Formula; Space group; Case; expt.; Functional; Remark; Formation energy per atom [eV per atom]
AuBi2; Fm-3m, cubic; -; -; SevenNet-0 (machine-learned potential); -; -0.06
VTa2C3; P-3m1; -; -; rev-vdW-DF2; doubtful: it includes the strain energy of another functional's geometry; -0.61
TiP (titanium(III) phosphide); P6_3/mmc, hexagonal; -; formation enthalpy = -283 kJ/mol (hexagonal, 298 K); r²SCAN; doubtful: it includes the strain energy of another functional's geometry; -1.17
Al3PAs2; Imm2, orthorhombic; -; -; PET-OMAD-S (machine-learned potential); -; -0.47
ordered AlP0.2As0.4Sb0.4; R3m, rhombohedral; -; -; GGA-PBEsol; -; -0.29
ZrFe4Al8; I4/mmm, tetragonal; -; -; GGA-PBE; -; -0.43
YNbO4 (yttrium orthoniobate); Cmmm, orthorhombic; -; -; DFT-LDA; doubtful: it includes the strain energy of another functional's geometry; -3.41
KBiO2; P4mm, tetragonal; -; -; vdW-DF-cx; doubtful: it includes the strain energy of another functional's geometry; -1.30
PtCoSi4; R-3m, rhombohedral; -; -; GGA-PBE; -; -0.44
ZnGeNAs; P3m1, trigonal; -; -; GGA-PBE; -; 0.32
InSbSeTe2; -; ultrathin sheet; -; PET-OMAD-S (machine-learned potential); -; -0.24
Y2Mn2O7; Fd-3m, cubic; -; -; r2SCAN+rVV10; doubtful: it includes the strain energy of another functional's geometry; -3.03
In3Na5O4; C2/m, monoclinic; -; -; vdW-DF-cx; -; -1.11
NbMoReWS8; Pmm2, orthorhombic; -; -; r2SCAN+D3(BJ); -; -0.95
Ge2SnC3; P3m1, trigonal; -; -; r²SCAN; -; 0.64
NaCoHf2F11; C2/m; -; -; PBE+U; -; -3.70